DFT results

## SnPbZrTiO₆ [Imm2]
r2SCAN meta-GGA results
remark: doubtful: it includes the strain energy of another functional's geometry
enthalpy of formation: -2.63 eV per atom